Computed values

Compound, Case, Method, Remark, Oxygen-17 quadrupolar coupling C_Q [MHz]
amorphous In-Ga-Zn-O (In:Ga:Zn = 2:3:1), "O atom (bonded to 1 In and 2 Ga; to 2 In and 1 Ga without the defect; 3.95 Å from the defect) at an O vacancy holding one H (charge +1; as H on metal; the missing O was bonded to 1 In, 2 Ga and 1 Zn; nearest metals Ga at 2.0 Å, Zn at 2.1 Å, In at 2.3 Å, Ga at 2.4 Å and Ga at 3.4 Å)", LAK on r2SCAN geometries, such values missed their lab check; a learned potential made the glass; includes a lasting rearrangement of the glass, -3.77